First-principles data

reaction Ni(dmap)2(g) + 9/2 AlH3(N(CH3)3)(g) → NiAl3(s) + 3/2 AlH2(dmap)(g) + 1/2 Hdmap(g) + 9/2 N(CH3)3(g) + 5 H2(g), Hdmap: 1-dimethylamino-2-propanol, dmap: 1-dimethylamino-2-propoxide; CCSD(T) with measured sublimation enthalpies and rev-vdW-DF2's formation energy of the solid; ΔH(298 K) of reaction: -2.74 eV
ligand substitution in water ([Cr(C3H2O4)(H2O)4]⁺ + C3H2O4²⁻ ⇄ [Cr(C3H2O4)2(H2O)2]⁻ + 2 H2O), ligand, in any protonation state: malonate; LC-ωPBE-D3(BJ)/SMD//B3LYP-D4 with no outer waters (remark: the same calculation in ωB97M-V/SMD missed its lab check; the method's mean absolute error on like measurements is 10.4 log units); log10 of the association constant at 25 °C: 20.8